Cu(111) (clean surface), surface Cu atom (bonded to 9 Cu, and to Mo of the adsorbate; 0.1 Å below the adsorbate-free surface's top heavy atom) beside reacted MoOCl4 (split into Cl3MoO (on Cu) and Cl (on Cu)), surface concentration Γ = 1.14 nm⁻² / PBEsol ΔSCF on r2SCAN+rVV10 geometries (remark: its lab check passed, but had no case like this; other products may be lower) / core-level Cu 2p3/2 binding energy (from the Fermi level, calibrated to one measured line) 932.92 eV / core-level Cu 2p3/2 binding-energy shift (relative to the substrate's own line) 0.11 eV